MoGeBi in C2/m, No. 12, spin-unpolarized | r2SCAN+rVV10 | formation enthalpy: -0.05 eV/atom
copper indium phosphide (Cu$_6$InP$_3$) in Imm2, No. 44 | r2SCAN+rVV10 | net magnetization: 0.00 μB per atom
La-Rh-Cu-Zn compound LaRhCuZn in P2/m, No. 10 | r2SCAN+rVV10 | net magnetization: 0.00 μB per atom
triiron aluminide (Fe$_3$Al) in Pm$\bar{3}$n, No. 223 | revTPSS | maximum on-site magnetic moment: 2.27 μB | μ$_{0M}$: 1.63 T | spin polarization ratio at the Fermi energy (absolute value): 9 % | FM stabilisation energy against the most favourable competing order: 127 meV per magnetic atom [measured: Fe3Al (D03, Fm-3m): ordered moment 1.46 μB (for Fe, Fe1 site); Fe3Al (Fm-3m): saturation magnetisation 1.4 T]
Cu3MgFe8O16 in P-4m2 | r2SCAN+U | net magnetization: 1.32 μB per atom
Fe-Rh-Ir compound Fe$_4$Rh$_3$Ir$_9$ in P4/mmm, No. 123 | r²SCAN | density: 17.20 g/cc | energy relative to competing phases: 53 meV/atom | cohesive energy of the solid: 6.27 eV/atom | density of states at the Fermi level: 0.69 per eV per atom
ScTeI in Pmmn, No. 59 | r2SCAN+rVV10 | bulk elastic modulus: 23 GPa
Sr$_3$As$_4$O$_{12}$I$_2$ in P$\bar{3}$, No. 147 | r2SCAN+rVV10 | bulk elastic modulus: 48 GPa
SrMgIn2O5 in Pbam | r²SCAN | net magnetization: 0.00 μB per atom
BaIr(PO$_4$)$_2$ in C2/m, No. 12 | r2SCAN+rVV10 | calculated band gap: 0.26 eV
nickel copper carbide (Ni$_2$CuC$_2$) in P$\bar{3}$m1, No. 164 | r²SCAN | atomic volume: 10.5 A^3/atom
CoRu in P63/mmc | r²SCAN | G: 117 GPa | E: 304 GPa
strontium lanthanum scandium oxide (Sr$_2$LaScO$_5$) in P2$_1$2$_1$2, No. 18 | r²SCAN | formation enthalpy: -3.41 eV/atom
Hf2TiN4 in Pnma | r²SCAN | formation enthalpy: -1.70 eV/atom
sodium cobalt oxide (Na$_2$CoO$_3$) in Cmc2$_1$, No. 36 | HSE | mean altermagnetic spin-splitting energy calculated with the HSE06 hybrid functional: 0.036 eV
Zr-Fe-Rh compound Zr$_2$FeRh in Fm$\bar{3}$m, No. 225, double counting: fixed, bands: r2scan, kelvin: 600 | r2SCAN+DMFT at 600 K with a fixed double counting, paramagnetic | DMFT gap in the paramagnetic phase: 0.0 eV | DMFT mass enhancement: 1.38 | largest long-lived local moment along one axis in paramagnetic DMFT: 0.50 μB | largest unscreened (instantaneous) local moment along one axis within DMFT: 1.75 μB
PbCd$_3$O$_2$(OH)$_4$F$_2$ in P2/m, No. 10 | HSE | calculated E$_g$^dir: 1.85 eV | calculated SOC-corrected band gap: 1.86 eV
diarsenic triselenide (As$_2$Se$_3$) in Pbcn, No. 60 | r²SCAN | G: 3 GPa | E: 8 GPa [measured: As2Se3 (amorphous): shear modulus 6.87 GPa (glass, listed for glass transition range); As2Se3 (amorphous, glass): Young's modulus 18.3 GPa]
ScIn3S6 in C2/m | r2SCAN+rVV10 | net magnetization: 0.00 μB per atom
Li$_3$NiScVMo$_2$O$_8$ in C222, No. 21 | r2SCAN+U | formation enthalpy: -2.27 eV/atom
Mn5Fe2O8 in P1 | r2SCAN+U | atomic volume: 11.0 A^3/atom
GeTaN$_3$ in P2$_1$/m, No. 11 | r²SCAN | net magnetization: 0.00 μB per atom
LiCr$_5$Si$_8$O$_{24}$ in P$\bar{1}$, No. 2 | r2SCAN+U+rVV10 | net magnetization: 0.00 μB per atom
magnesium vanadium oxide (Mg$_8$VO$_9$) in P$\bar{3}$1m, No. 162 | r²SCAN | G: 131 GPa | E: 313 GPa
yttrium scandium germanide (YSc$_2$Ge) in P4$_2$/n, No. 86 | r²SCAN | density: 4.39 g/cc | energy relative to competing phases: 122 meV/atom | cohesive energy of the solid: 4.53 eV/atom | density of states at the Fermi level: 0.75 per eV per atom
calcium magnesium germanide (CaMgGe$_2$) in C2/m, No. 12 | r²SCAN | atomic volume: 24.6 A^3/atom
cadmium beryllium oxide (Cd$_3$Be$_2$O$_5$) in I4/mmm, No. 139 | r²SCAN | atomic volume: 10.3 A^3/atom
lanthanum gallium oxide (LaGa$_3$O$_3$) in P1, No. 1 | r²SCAN | formation enthalpy: -2.06 eV/atom
silicon(IV) oxide (SiO$_2$) in Cmcm, No. 63, spin-unpolarized | r2SCAN+rVV10 | density: 2.42 g/cc | cohesive energy of the solid: 6.52 eV/atom [measured: SiO2 (amorphous, fused quartz): density 2200 kg/m³, or 2.2 g/cm³ (298 K); SiO2 (amorphous, silica glass): cohesive energy 6.42 eV per atom (mean atomisation enthalpy)]
Ba2NiAlN3 in P-1 | r²SCAN | net magnetization: 0.01 μB per atom
copper silver phosphide (Cu$_5$AgP$_2$) in P4/mmm, No. 123 | r2SCAN+rVV10 | formation enthalpy: 0.12 eV/atom
palladium tantalum oxide (PdTa$_2$O$_7$) in P2$_1$2$_1$2, No. 18 | r2SCAN+rVV10 | calculated E$_g$^dir: 0.46 eV